First-principles data

formula, space group, theory, NLO coefficient d_powder [pm/V], largest second-harmonic generation d coefficient for all-parallel polarisations [pm/V], Miller's rule coefficient Δ [pm/V]
Zn2VIO7, Pc, DFT (r2SCAN), 2.79, 4.29, 0.078